Computed values

According to r2SCAN-D4//ωB97X-D3(BJ), the gas-phase EI fragmentation pathway IrF(CO) + e⁻ → [IrF]⁺ + CO + 2e⁻ (remark: not checked against measurements) has a thermochemical onset at 0 K of 12.65 eV.